Computed values

A C atom (in C5H13O2Si; bonded to 2 H, C and Si) of the adsorbed product of the step O-H* + Si(nPr)(OMe)3 → O-Si(nPr)(OMe)2* + MeOH on α-cristobalite SiO2(101) with 4.9 single silanols per nm² (coverage 0.61 per nm²) was studied in r²SCAN on r²SCAN+rVV10 geometries (remark: the product may have lower forms), where its C Bader charge (ground state) equals -0.69 e, its Bader atomic charge q(C) in the core-hole final state, hole charge counted equals -1.37 e and its adsorbate Bader electron gain in the core-hole state (overstates charge transfer) equals 0.09. Rhodium replacing iridium at the 60-degree (1/2)⟨110⟩ dislocation in iridium (Fm-3m) (b = 1/2⟨110⟩, line direction ⟨110⟩, slip plane (111), defect spacing of 8.1 Å along the line) was studied in PBEsol, where its distance between Rh and its closest neighboring atom in the bulk equals 2.71 angstrom and its net charge on the rhodium atom from Löwdin population analysis, in the bulk equals 0.14 e. Within transition-state theory on r²SCAN+rVV10, the reaction AlMe3 → AlMe2* + Me* (AlMe3 = trimethylaluminium) at a full inhibitor layer of butanethiol (bound by BuSH → C4H9* + S* + ½ H2; 2.7 per nm²) on clean tungsten (110) surface (lateral cell area 1.48 nm², under 10 Pa of gas) (remark: not checked against measurements; from a constrained structure, not a true saddle; the inhibitors move aside, over an unknown barrier; the top may be a constrained point on the way into the layer; with estimated vibrations) is found to have an activation energy for reaction out of the adsorbed state from the Arrhenius equation at 250 °C of 1.28 eV, a log₁₀ of the Arrhenius prefactor for the surface reaction starting from the adsorbed state, in s⁻¹, at 250 °C of 15.5, a log k (base 10, k in s⁻¹) for the surface reaction from the adsorbed state at 250 °C of 3.1, a lg(k$_{rev}$/s⁻¹), T = 250 °C of 3.4 and a log10 of the forward rate per site in s⁻¹ at 250 °C, ignoring the reverse reaction of -2.4. the reaction HfF$_{4}$(OH$_{2}$)(g) → HfF$_{4}$(g) + H$_{2}$O(g) was studied in PBE0-D3(BJ)//ωB97X-D3(BJ) (remark: not checked against measurements), where its BDE at 0 K equals 0.68 eV. the reaction NH* → H* + N* on Mo(110) was studied in RPBE//rev-vdW-DF2, where its E$_{a}$ from the adsorbed reactant equals 1.19 eV. Within r2SCAN, an O atom (bonded to 1 In, 1 Ga and 1 Zn; 2.77 Å from the defect) at interstitial H (charge -1; as a hydroxyl; nearest metals Zn at 2.3 Å, In at 2.5 Å, Zn at 2.5 Å, In at 2.6 Å and Ga at 2.7 Å) in In-Ga-Zn oxide (amorphous, 2:1:2 metal atomic ratio) (remark: such values missed their lab check; a learned potential made the glass; it may ionize in a larger cell; metals trap two of the electrons, and in HSE06 such forms are almost never as stable as charge +1; includes a lasting rearrangement of the glass) is found to have a ¹⁷O quadrupolar coupling constant C_Q of 5.32 MHz and an asymmetry parameter η of the electric field gradient tensor of 0.41. The ($\mathrm{N_{C}}$–$\mathrm{V_{Si}}$) defect complex in zinc blende carborundum (3C polytype, charge 0, spin 3/2, about C3v symmetry, nucleus: Si with 4 C at 1.84 to 1.90 Å, 1.84 Å from the atom with the most spin, mean of 6 alike) was studied in HSE06 (remark: a state with opposed spins is lower; not HSE06's ground state), where its atomic spin population (Voronoi partitioning) equals 0.010 electrons, its N$_{s}$↑ − N$_{s}$↓ in the atom's PAW sphere equals -0.004 electrons, its integrated p spin density inside the atomic PAW sphere equals -0.009 electrons and its d-orbital spin population in the atom's PAW sphere equals 0.012 electrons. H$_{3}$PO$_{4}$-mediated Si–N bond cleavage in the Si(OH)$_{3}$-NH$_{2}$ cluster model of SiN_x in water (with 3 extra explicit water molecules and 1 M etchant, via an associative route) was studied in ωB97M-V/SMD//B3LYP-D4 (remark: this method missed its lab check; ωB97M-V's Si-N barriers are far below those from measured etch rates), where its activation free energy at 25 °C (largest rise from the reactants or any earlier minimum) equals 26.3 kJ/mol and its log10 of the Eyring rate constant per bond (s⁻¹) at 25 °C and 1 M etchant equals 8.2. Cl atom transfer from adsorbed MoO$_{2}$Cl to the Si-terminated Mo$_{3}$Si(110) surface, leaving MoO$_{2}$* was studied in optB88-vdW//rev-vdW-DF2 (remark: this method puts whole depositions too far uphill), where its ΔE$_{r}$ (each adsorbed species calculated separately) equals -0.08 eV. An inhibitor layer of bis(dimethylamino)dimethylsilane (bound by SiMe2(NMe2)2 + H* → SiC4H12N* + C2H7N) on amorphous Ta2O5 with 4.7 OH per nm² (1.27 nm² cell) was studied in r²SCAN+rVV10 (remark: this method missed its lab check on layers' densities and losses; one patch of a glass that a learned potential made; the slab has a lower form), where its ΔE$_{rxn}$ per added molecule, 0 → 0.8 nm⁻² equals -1.68 eV, its ΔE$_{rxn}$ per added molecule, 0.8 → 1.6 nm⁻² equals -1.56 eV, its ΔE$_{rxn}$ per added molecule, 1.6 → 2.4 nm⁻² equals -0.95 eV, its ΔE$_{rxn}$ per added molecule, 2.4 → 3.1 nm⁻² equals -0.80 eV and its ΔE$_{rxn}$ per added molecule, 3.1 → 3.9 nm⁻² equals 0.53 eV. Within r²SCAN ΔSCF on r²SCAN+rVV10 geometries, a B atom (in B2H6; bonded to 4 H) of reacted B2H6 (rearranged) on clean (100) surface of silicon with p(2×2) ordering of buckled dimers (adsorbed at a surface density of 0.85 × 10¹⁴ per cm²) (remark: its lab check passed, but had no case like this; other products may be lower) is found to have a B 1s core-level binding energy (CLBE, from the surface's pre-adsorption vacuum level, aligned to one measured peak) of 194.24 eV. Within r²SCAN+rVV10, a free-standing SnO$_{2}$(001) thin film (rutile, P42/mnm, 16 cation layers) (no adsorbates) (remark: not checked against measurements; the k-mesh can miss a band edge) is found to have a bulk-referenced electron affinity (average of the two surfaces) of 4.82 eV. Within RPBE//r²SCAN+rVV10, the reaction AsH3(g) → AsH2* + H* (dissociative adsorption; AsH2 goes to the Ga atom and H to the As atom) at two bonded surface atoms (bare Ga and bare As) on bare GaAs(110) surface (1.35 nm² slab cell) (remark: r2SCAN+rVV10 missed its lab check on barriers) is found to have an energy barrier measured from the adsorbed state of 1.17 eV, a transition-state energy relative to the separated reactants of 1.14 eV and a backward reaction barrier of 1.23 eV. Within r2SCAN, an In atom (neighbours O at 2.09, 2.17, 2.20 and 2.21 Å; nearest metal Zn at 2.85 Å; 1.83 Å from the defect) with the most spin in its sphere at an O vacancy holding one H (charge 0; as H on metal; the missing O was bonded to 3 In and 1 Zn; nearest metals In at 1.8 Å, Zn at 2.2 Å, In at 2.5 Å, In at 2.7 Å and In at 2.8 Å) in low-density amorphous InGaZnO$_{4}$ (5.53 g/cm³) (remark: not checked against measurements; a learned potential made the glass; it may ionize in a larger cell; this method's Ga and In couplings were 30 to 70% too small in two measured radicals; the isotropic part lacks core polarization; this form is never the stable one in HSE06) is found to have an A$_{iso}$(¹¹⁵In) of 2523 MHz, a smallest-magnitude eigenvalue of the In-115 hyperfine matrix of 2441 MHz, a second-strongest principal hyperfine coupling to the indium-115 nucleus of 2446 MHz and a ¹¹⁵In A-tensor principal value (largest by absolute value) of 2682 MHz. α-moly disilicide (I4/mmm) was studied in PBEsol + Boltzmann transport (remark: the same calculation in r2SCAN missed its lab check), where its electron mean free path λ along a at 295 K, from the ρλ product and the phonon-limited resistivity equals 33.3 nm, its phonon-limited electron mean free path at 295 K along the c axis, calculated as ρλ divided by the phonon-limited resistivity equals 33.9 nm, its current-weighted electron mean free path along the a axis at 295 K equals 35.8 nm and its current-weighted average electronic mean free path in the c direction at 295 K equals 34.9 nm. InGaZnO4 (R3m) with Sb on 11.1% of the Zn sites (1.4×10²¹ cm⁻³) (crystal with Ga and Zn in separate layers, periodic array of neutral dopants, at the undoped r2SCAN lattice, no spin-orbit coupling) was studied in HSE06 on r²SCAN geometries (remark: not checked against measurements), where its computed in-gap impurity band centroid above the valence band edge equals 1.80 eV, its computed bottom of the impurity band in the band gap, measured from the valence band maximum equals 1.48 eV, its computed top of the impurity band in the band gap, measured from the valence band maximum equals 1.88 eV, its occupied fraction of the impurity-derived gap states equals 100 %, its percentage antimony character of the dopant-induced band in the gap equals 32 % and its weight of the in-gap impurity band on the neighbors of Sb equals 49 %. Al on Hf's site next to F on O's site in monoclinic HfO2 (P21/c) (charge 0, on the O site with 3 Hf at 2.04 to 2.14 Å) was studied in r2SCAN, where its mean QTAIM charge q(O) of 2 atoms 2.0 Å from the centre of the defect equals -1.39 e, its Q_O (Bader, single atom at r = 2.3 Å from the defect centre) equals -1.43 e, its net Bader charge of one oxygen atom located 2.5 Å from the center of the defect, for the lower-valued of 2 kinds of site there equals -1.44 e, its net Bader charge of one oxygen atom located 2.5 Å from the center of the defect, for the higher-valued of 2 kinds of site there equals -1.30 e, its Q_Hf (Bader, single atom at r = 3.0 Å from the defect centre) equals 2.65 e and its Q_O (Bader, single atom at r = 3.0 Å from the defect centre) equals -1.44 e. CNH on the Ni/Si-terminated NiSi(010) surface (b < a < c setting) was studied in rev-vdW-DF2, where its minimum bond length from adsorbed-species carbon to surface silicon equals 1.92 angstrom, its minimum bond length from adsorbed-species carbon to surface nickel equals 2.29 angstrom, its minimum bond length from adsorbed-species nitrogen to surface nickel equals 1.99 angstrom, its r(C–N) within the adsorbate equals 1.33 angstrom and its r(N–H) within the adsorbate equals 1.03 angstrom. Within r2SCAN, interstitial O in amorphous In-Zn oxide (In:Zn = 1:1) (at a site where it rests at charge 0 as a peroxide ion, with O bonded to In at 2.19 Å, In at 2.23 Å, In at 2.30 Å, and O bonded to Zn at 1.99 Å, In at 2.27 Å, Fermi level at the conduction band minimum, against ½O2) (remark: a learned potential made the glass; not checked against measurements, and a related check on crystals missed; a single hole may be bound too weakly; one site in one model; includes a lasting rearrangement of the glass) is found to have a defect formation energy, q = -1 of 0.26 eV. Within r²SCAN+rVV10, a Si dangling bond (backed by two Si and one Ge, a model of the Pb1 centre) near the interface of SiO2 on Si0.75Ge0.25(001) strained to Si (1.0 Å into the Si0.75Ge0.25 from interface 1, total charge 0, reaction: Si• + HF → Si-F + H) (remark: one path at one site in one model; an end point may not be fully relaxed; the path dips below its start; not checked against measurements) is found to have a reaction energy ΔE$_{r}$ (E$_{FS}$ − E$_{IS}$) of 0.64 eV. Within r2SCAN, Na interstitial migration in θ-aluminum(III) oxide (path: the lowest for long-range travel along one line, charge +1) (remark: not checked against measurements) is found to have a migration energy barrier of 0.37 eV. the •Ga≡N3 defect near the interface of SiO$_{2}$ on polar-face Al$_{0.25}$Ga$_{0.75}$N (Al$_{0.25}$Ga$_{0.75}$N side of interface 1 with SiO$_{2}$ (Al$_{0.25}$Ga$_{0.75}$N(0001), metal polarity), distance 0.6 Å) was studied in HSE06 (remark: one site in one model; this method failed its lab check on Si and SiC), where its E(+1/0) − E$_{V}$, with E$_{V}$ of Al$_{0.25}$Ga$_{0.75}$N equals 3.08 eV, its E$_{C}$ − E$_{t}$ (+1/0, Al$_{0.25}$Ga$_{0.75}$N) equals 0.64 eV, its (+1/0) charge transition level above the VBM of amorphous SiO$_{2}$ equals 4.06 eV and its E$_{CBM}$(a-SiO$_{2}$) − ε(+1/0) equals 3.41 eV. Within r2SCAN, an O atom (bonded to 1 In and 2 Zn; to 2 In and 2 Zn without the defect; 2.87 Å from the defect) at interstitial H (charge -1; as H on metal; nearest metals Zn at 1.7 Å, Ga at 1.7 Å, Zn at 2.8 Å, Zn at 2.9 Å and Ga at 3.1 Å) in In-Ga-Zn oxide (amorphous, 5:1:3 metal atomic ratio) (remark: not checked against measurements; a learned potential made the glass; usually not the lowest form at this charge; includes a lasting rearrangement of the glass; without the cell's charged background, about 0.2 eV higher per unit of positive charge; with the core hole its sign may differ) is found to have an O 1s binding energy shift without final-state effects, relative to the O average in the defect-free film of -0.67 eV and a ΔE$_{B}$(O 1s, initial state) with respect to the same site in the defect-free cell of -0.06 eV. CH$_{2}$C(OH)CHCO on the (0001) surface of ruthenium was studied in detailed balance with unit sticking on optB88-vdW//rev-vdW-DF2 (remark: the same calculation in rev-vdW-DF2 missed its lab check on binding energies), where its log10 of the desorption rate constant in s⁻¹ at 200 °C equals -15.6, its log10 of the desorption rate constant in s⁻¹ at 300 °C equals -9.4 and its log10 of the desorption rate constant in s⁻¹ at 400 °C equals -5.1.